First-principles data

crystal & symmetry & functional & result \\
\hline
Ni$_{6}$Co$_{2}$Ti & C2/m, #12 & r2SCAN & states at the Fermi level per eV per atom of its element (Ti 3d) 0.76; states at the Fermi level per eV per atom of its element (Co 3d) 1.08; states at the Fermi level per eV per atom of its element (Ni 3d) 0.83 \\
LiGd2AsS2 & Immm & r2SCAN & electron density of states mass 0.48 m_e; effective density of conduction states at 300 K 8.4e+18 per cm³; distance to the next conduction band of its spin 0.96 eV; hole mass 0.54 m_e; hole density of states mass 0.79 m_e; effective density of valence states at 300 K 1.8e+19 per cm³ \\
PdSe2 & C2/c & r2SCAN & mean Bader basin volume (Pd) 18.2 Å³; mean Bader basin volume (Se) 22.4 Å³ \\
Al$_{2}$Ir$_{2}$CoVTi$_{2}$ & P$\bar{4}$m2, #115 & r2SCAN & site moments (V) 2.11 μB; site moments (Co) 1.47 μB \\
AuCdFrS$_{2}$ & Cmme, #67 & r²SCAN+rVV10 & hole mass (along a) 0.60 m_e; hole mass (along b) 0.85 m_e; hole mass (along c) 1.5 m_e \\
Ag4AuZn3 & Pmm2 & r2SCAN & states at the Fermi level per eV per atom of its element (Ag 4d) 0.040; states at the Fermi level per eV per atom of its element (Au 5d) 0.067; states at the Fermi level per eV per atom of its element (Zn 3d) 0.004 \\
BaO$_{2}$F$_{3}$ & P$\bar{1}$, #2 & r²SCAN+rVV10 shifted to the HSE06 gap & refractive index at long wavelengths 1.73; electronic permittivity 2.98; refractive index at 589 nm 1.86; birefringence at long wavelengths 0.536; birefringence at 589 nm 0.760; onset of direct absorption at 1 per μm 2.69 eV \\
Rh$_{2}$CeSi & Cmcm, #63 & r2SCAN & resistivity times mean free path along worst axis 28.3 ×10⁻¹⁶ Ω m²; spin polarisation of current -38 % \\